ordered Ga0.75Al0.25P (#215), Mg_Al, ordered alloy by DD-RSH-CAM + a hydrogenic model with r2SCAN's band mass (remark: this method missed its lab check) → (0/-) charge transition level above the VBM 0.08 eV, (0/-) charge transition level below the CBM 2.30 eV
Co_Mo with adjacent adsorbed H in monolayer 2H-MoS2 without substrate by r2SCAN+rVV10 (remark: such values missed their lab check) → (0/-) charge transition level above the VBM 1.34 eV, (0/-) charge transition level below the CBM 0.43 eV, ε(0/-1) vs. vacuum -4.82 eV, (-/2-) charge transition level above the VBM 2.27 eV, (-/2-) charge transition level below the CBM -0.50 eV, ε(-1/-2) vs. vacuum -3.89 eV
bixbyite In2O3 (Ia-3), Mg on In's site next to a vacancy of In, on the In site with 6 O neighbours at a mean 2.18 Å and the In site with 6 O neighbours at a mean 2.19 Å, net spin 3 μB at charge +1 and 2 μB at charge 0 by r2SCAN meta-GGA (remark: the same atoms are lower as another defect; this method missed its lab check) → (+/0) charge transition level above the VBM 0.25 eV, (+/0) charge transition level below the CBM 1.42 eV
aluminum nitride AlN, Sc_Al–V_Al pair, overall spin moment 2 μB when the defect charge is -1, 1 μB when it is -2 by HSE06 hybrid DFT → (-/2-) charge transition level above the VBM 2.39 eV, (-/2-) charge transition level below the CBM 3.20 eV
Si_Ge point defect in unsupported puckered 2D GeSe by dielectric-dependent range-separated hybrid r2SCAN (remark: the defect holds the carrier little better than the perfect sheet does; one charge is never the lowest in HSE06 (negative U); such values missed their lab check) → (0/-) charge transition level above the VBM 2.46 eV, (0/-) charge transition level below the CBM 0.20 eV, ε(0/-1) vs. vacuum -3.06 eV
CuAu-I ordered In0.5Ga0.5As (#115), Zn_Ga–V_As pair, atomically ordered alloy, global-minimum geometry for each charge state q by HSE06 hybrid DFT (remark: not checked against measurements) → (2+/0) charge transition level above the VBM 0.07 eV, pressure coefficient of ε(+2/0) − EV -110 meV/GPa, pressure coefficient of EC − ε(+2/0) 214 meV/GPa
tetragonal O3SrTi, Ni_Ti, overall spin moment 0 μB when the defect charge is 0, 1 μB when it is -1 by r2SCAN meta-GGA (remark: one charge is never the lowest (negative U); depends on the cell's size; may include a distortion of the host itself; this method missed its lab check) → (0/-) charge transition level above the VBM 0.82 eV, (0/-) charge transition level below the CBM 1.48 eV
HfZrO4 (Pc), Ga on Hf's site next to Ta on Hf's site, an ordered alloy, in its lowest form at each charge by HSE06 hybrid DFT (remark: its two charges lie on unlike sites or axes; not checked against measurements) → (-/2-) charge transition level above the VBM 5.16 eV, pressure coefficient of ε(-1/-2) − EV 41 meV/GPa, pressure coefficient of EC − ε(-1/-2) -30 meV/GPa
Si, B_Si–Se_Si pair, overall spin moment 0 μB when the defect charge is +1, 1 μB when it is 0 by HISS (remark: this method missed its lab check) → (+/0) charge transition level above the VBM 1.17 eV, (+/0) charge transition level below the CBM 0.25 eV
ordered In0.5Al0.5P (#115), B_i by HSE06 hybrid DFT (remark: a lower state may be missing; this method missed its lab check) → (3+/+) charge transition level above the VBM 0.45 eV, (3+/+) charge transition level below the CBM 1.82 eV
4H-CSi, P_Si–V_Si pair, hk configuration on Si sites, total magnetic moment 1 μ_B for q = -2 and 0 μ_B for q = -3 by HSE06 hybrid DFT → (2-/3-) charge transition level above the VBM 2.72 eV, (2-/3-) charge transition level below the CBM 0.42 eV
aluminum arsenide AlAs, O_As–Si_Al pair, most stable geometry for each charge state by DD-r2SCAN (remark: the pair may not be bound; not checked against measurements) → (2+/+) charge transition level above the VBM 0.27 eV, pressure coefficient of ε(+2/+1) − EV -102 meV/GPa, pressure coefficient of EC − ε(+2/+1) 84 meV/GPa
rutile GeO2 (#136), Ti_i by HSE06 hybrid DFT (remark: a lower state may be missing; less sure for a partly filled d or f shell; the host's gap may be too narrow; this method missed its lab check) → (4+/2+) charge transition level above the VBM 2.34 eV, (4+/2+) charge transition level below the CBM 1.43 eV
gallium phosphide GaP, Ga_P, most stable geometry for each charge state by DD-r2SCAN (remark: the spin is unsure; not checked against measurements) → (0/-) charge transition level above the VBM 0.85 eV, pressure coefficient of ε(0/-1) − EV -2 meV/GPa, pressure coefficient of EC − ε(0/-1) -16 meV/GPa
sapphire (Al2O3), Ga_Al–H_i pair, net magnetization 0 μB (q = +1), 1 μB (q = 0), metastable geometry for q = 0 by HISS (remark: one charge is never the lowest (negative U); this method missed its lab check) → (+/0) charge transition level above the VBM 7.75 eV, (+/0) charge transition level below the CBM 1.70 eV
ordered GeSe0.75S0.25 (#2), Br_Se, ordered alloy, Wyckoff position 2i, coordinated by 3 Ge at an average distance of 2.56 Å by r2SCAN+rVV10 with HSE06 band edges (remark: this method missed its lab check) → (+/-) charge transition level above the VBM 1.33 eV, (+/-) charge transition level below the CBM 0.12 eV
monoclinic HfO2 (P21/c), Ba on Hf's site next to a vacancy of O, on the O site with 3 Hf neighbours at a mean 2.08 Å, net spin 0 μB at charge +2 and 1 μB at charge +1 by HISS (remark: one charge is never the lowest (negative U); this method missed its lab check) → (2+/+) charge transition level above the VBM 1.70 eV, (2+/+) charge transition level below the CBM 4.87 eV
sinoite (N2OSi2), Mn_Si, overall spin moment 3 μB when the defect charge is 0, 4 μB when it is -1 by HSE06 hybrid DFT → (0/-) charge transition level above the VBM 2.11 eV, (0/-) charge transition level below the CBM 4.48 eV
GaAl7N8 (Cm), Sr on Al's site, an ordered alloy, on the 2a site with 4 N neighbours at a mean 1.90 Å by r2SCAN with HSE06 band edges + a polaron self-interaction correction (remark: the host's gap may be too narrow; this method missed its lab check) → (0/-) charge transition level above the VBM 1.70 eV, (0/-) charge transition level below the CBM 3.53 eV
ordered Mg0.125Zn0.875Se (#216), Pb_Zn, ordered compound, not a random alloy, Wyckoff site 4b, 4 × Se at d_avg = 2.47 Å by HSE06 hybrid DFT (remark: spin-orbit coupling matters here, and is left out; the host's gap may be too narrow) → (2+/+) charge transition level above the VBM 0.42 eV, (2+/+) charge transition level below the CBM 2.07 eV, (+/0) charge transition level above the VBM 1.00 eV, (+/0) charge transition level below the CBM 1.49 eV
zinc telluride ZnTe, Sb_Zn, overall spin moment 1 μB when the defect charge is 0, 0 μB when it is -1 by HSE06 hybrid DFT → (0/-) charge transition level above the VBM 1.64 eV, (0/-) charge transition level below the CBM 0.60 eV
wurtzite GaN (P63mc), S on N's site next to interstitial H, in its lowest form at each charge by DD-r2SCAN (remark: the pair may not be bound; not checked against measurements) → (2+/0) charge transition level above the VBM 2.38 eV, pressure coefficient of ε(+2/0) − EV -3 meV/GPa, pressure coefficient of EC − ε(+2/0) 41 meV/GPa
W_i in amorphous SiO2, average of the lowest-energy sites of the cells by r2SCAN meta-GGA (remark: not checked against measurements; a learned potential made the glass) → (3+/2+) charge transition level above the VBM 0.82 eV, (2+/+) charge transition level above the VBM 1.87 eV, (+/0) charge transition level above the VBM 3.26 eV
indium phosphide InP, Mo_In, overall spin moment 2 μB when the defect charge is +1, 1 μB when it is 0 by HSE06 hybrid DFT → (+/0) charge transition level above the VBM 1.05 eV, (+/0) charge transition level below the CBM 0.30 eV
zinc-blende ZnS (F-43m), Ge on Zn's site, net spin 0 μB at charge +2 and 1 μB at charge +1 by r2SCAN meta-GGA (remark: this method missed its lab check) → (2+/+) charge transition level above the VBM 1.07 eV, (2+/+) charge transition level below the CBM 1.64 eV
beta-Si3N4 (P63/m), K on Si's site by DD-RSH-CAM → (+/0) charge transition level above the VBM 1.43 eV, (+/0) charge transition level below the CBM 5.44 eV, (0/-) charge transition level above the VBM 1.97 eV, (0/-) charge transition level below the CBM 4.90 eV
ordered AlSb0.75As0.25 (#215), P_i, ordered alloy by HSE06 hybrid DFT (remark: a lower state may be missing; spin-orbit coupling matters here, and is left out; this method missed its lab check) → (+/-) charge transition level above the VBM 0.59 eV, (+/-) charge transition level below the CBM 0.84 eV
magnesium oxide MgO, Hf_Mg, overall spin moment 0 μB when the defect charge is +2, 1 μB when it is +1 by DD-r2SCAN → (2+/+) charge transition level above the VBM 6.63 eV, (2+/+) charge transition level below the CBM 1.99 eV
extra Rh atom in organosilicate glass (SiCOH), CH2 bridge fraction 25%, average of the lowest-energy sites of the cells by DD-PBE0 on r2SCAN geometries (remark: not checked against measurements; the glass is a bond-switching model; this method may prefer other sites) → (3+/2+) charge transition level above the VBM 0.30 eV, (2+/+) charge transition level above the VBM 1.62 eV, (+/0) charge transition level above the VBM 4.25 eV
Al8SbAs7 (F-43m), Ge on Al's site, an ordered alloy, on the 16e site with 3 As + 1 Sb neighbours at a mean 2.49 Å by HSE06 hybrid DFT (remark: this method missed its lab check) → (+/0) charge transition level above the VBM 1.57 eV, (+/0) charge transition level below the CBM 0.09 eV
Ni_i in amorphous La2O3, average of the lowest-energy sites of the cells by HSE06 on r2SCAN geometries (remark: not checked against measurements; a learned potential made the glass) → (3+/2+) charge transition level above the VBM 0.91 eV, (2+/+) charge transition level above the VBM 2.46 eV
zinc-blende Si0.5Ge0.5, Sb_Si–V_Si pair, ordered compound, not a random alloy, M_tot(q = -1) = 2 μB, M_tot(q = -2) = 1 μB by HSE06 hybrid DFT (remark: the same atoms are lower as another defect; the spin is unsure; it has rearranged away from the named sites) → (-/2-) charge transition level above the VBM 0.43 eV, (-/2-) charge transition level below the CBM 0.66 eV